First-principles data

| crystal | symmetry | functional | density of electronic states g(E) within roughly 0.2 eV on either side of the Fermi level [states/eV per atom] |
|---|---|---|---|
| intermetallic ScZrAg4Ga2 | P-6m2 | LDA | 0.333 |
| Sc3TaO (scandium tantalum oxide) | Pm-3m | SCAN+rVV10 | 1.269 |